[DFT (r2SCAN)] VMnF5 (C2/c, no. 15): largest atomic moment = 4.15 μB, magnetisation = 0.00 T, lead of parallel spins over the best other order = -1 meV per magnetic atom
[DFT (r2SCAN)] CrNaSe2 (R-3m, no. 166): shear modulus = 35 GPa, Young's modulus = 85 GPa